According to DFT-PBEsol, Ta2TiC3 (P-3m1) (+1.5% uniaxial strain along [0001]) has a N(E) within ~0.2 eV of E$_F$ of 0.316 states/eV per atom, an energy relative to the unstrained structure of 3.552 meV/atom and a σ (uniaxial, tension positive) of 6.880 GPa. At the DFT (LDA) level, tetragonal PtRhW$_6$ (#123) (+2% equibiaxial strain in (001), other strain components zero) shows a N(E) within ~0.2 eV of E$_F$ of 0.950 states/eV per atom. According to DFT-PBEsol, hexagonal SnAl (#194) has a N(E) within ~0.2 eV of E$_F$ of 0.456 states/eV per atom and an average band velocity magnitude at E$_F$ of 10.77 10⁵ m/s. According to r2SCAN+rVV10, orthorhombic RuPdSi (#38) has a N(E) within ~0.2 eV of E$_F$ of 0.513 states/eV per atom. According to optB88-vdW, orthorhombic CoIrRuW (#47) has a N(E) within ~0.2 eV of E$_F$ of 0.537 states/eV per atom and an average band velocity magnitude at E$_F$ of 4.661 10⁵ m/s. At the DFT (LDA) level, rock-salt titanium(III) nitride shows a N(E) within ~0.2 eV of E$_F$ of 0.391 states/eV per atom and an average band velocity magnitude at E$_F$ of 7.496 10⁵ m/s. At the DFT-PBE level, cubic platinum monosilicide (PtSi) (#198) shows a N(E) within ~0.2 eV of E$_F$ of 0.220 states/eV per atom. According to DFT-PBEsol, trigonal Si$_3$Ge$_2$Sn (#156) has a N(E) within ~0.2 eV of E$_F$ of 0.084 states/eV per atom. According to DFT-PBE, CoPtAl2 (Fm-3m) has a N(E) within ~0.2 eV of E$_F$ of 0.298 states/eV per atom, an average band velocity magnitude at E$_F$ of 6.499 10⁵ m/s, a spin polarisation of the electronic states near the Fermi level of 11.50 %, a Hill-averaged shear modulus G$_H$ of 77.29 GPa, a Hill Young's modulus E$_H$ of 202.1 GPa and an elastic stiffness coefficient c$_{11}$ of 241.5 GPa. Experimentally, MnO (phase not stated) has an ordered moment of 4.58 μB (for Mn, type-II antiferromagnetic phase). At the PBE+U level, tetragonal manganous oxide (MnO) (#131) (remark: not the ground state) shows a N(E) within ~0.2 eV of E$_F$ of 0.414 states/eV per atom, an average band velocity magnitude at E$_F$ of 3.589 10⁵ m/s, a spin polarisation of the electronic states near the Fermi level of 22.19 % and a maximum local spin moment of 4.093 μB. At the DFT (LDA) level, monoclinic Ti$_2$Hf (#12) (uniaxial [001] strain of -1.2%) shows a N(E) within ~0.2 eV of E$_F$ of 1.162 states/eV per atom. At the DFT (LDA) level, orthorhombic SnCu$_2$Ag (#31) (+1% equibiaxial strain in (001), other strain components zero) shows a N(E) within ~0.2 eV of E$_F$ of 0.291 states/eV per atom. According to DFT-PBE, trigonal Mn$_2$NCl (#156) (lattice parameters set to Co$_2$NCl values) has a N(E) within ~0.2 eV of E$_F$ of 0.787 states/eV per atom, an average band velocity magnitude at E$_F$ of 1.951 10⁵ m/s, a spin polarisation of the electronic states near the Fermi level of 59.88 % and a maximum local spin moment of 2.477 μB. According to DFT-PBEsol, tetragonal CuNi$_2$Co (#99) ((001) plane strained biaxially by -3%) has a N(E) within ~0.2 eV of E$_F$ of 1.132 states/eV per atom, an average band velocity magnitude at E$_F$ of 2.615 10⁵ m/s, a spin polarisation of the electronic states near the Fermi level of -64.85 % and a maximum local spin moment of 1.773 μB. According to DFT (LDA), tetragonal Ni$_2$Pd$_3$CoSi$_3$ (#119) has a N(E) within ~0.2 eV of E$_F$ of 0.668 states/eV per atom. At the DFT-PBEsol level, a free-standing 2D crystal of ZrSeTe shows a N(E) within ~0.2 eV of E$_F$ of 0.271 states/eV per atom and an average in-plane Young's modulus of the sheet of 46.26 N/m.